When tetragonal Hf<sub>2</sub>RuSi<sub>2</sub> (P4/mbm) is calculated with GGA-PBEsol, the cell volume per atom is 16 Å³ per atom.
We ran GGA-PBEsol on tetragonal MgY<sub>5</sub>Sc<sub>4</sub> (P4/mmm) and found that its length of lattice vector a is 3.444 angstrom and its c-axis length is 22.85 angstrom.
When Cd<sub>Ag</sub> (site 2 of 2) in orthorhombic Ag<sub>2</sub>La<sub>4</sub>HgSn (Pmmm) (12.5% Cd doping) is calculated with AM05, the electronic DOS in a window of about ±0.4 eV centered on the Fermi energy is 0.932 states/eV per atom.
We ran vdW-DF2 on Pd substituting for W (site 1 of 2) in monoclinic WO3 (P21/c) (1 in 8) (remark: doubtful: it includes the strain energy of another functional's geometry) and found that its substitutional energy is 11.6 eV.
We ran r²SCAN on In substituting for Sn in SrSnTeO6 (P312) (1 in 6) and found that its substitutional energy is 2.5 eV.
We ran HSE06 on Cd substituting for In in Pd2InGa (P63/mmc) (1 in 8) (remark: doubtful) and found that its substitutional energy is 0.5 eV.
When Bi substituting for Sn in SnTe2 (I4/mmm) (1 in 10) is calculated with HSE06, the electronic DOS in a window of about ±0.4 eV centered on the Fermi energy is 0.455 states/eV per atom.
When Bi<sub>Ru</sub> in tetragonal Ru<sub>2</sub>Al<sub>3</sub> (I4/mmm) (1-in-10 replacement) is calculated with r2SCAN-L (remark: doubtful: the average over energy may be far from the value at the Fermi level itself, and can even change the other way), the electronic DOS in a window of about ±0.4 eV centered on the Fermi energy is 0.299 states/eV per atom.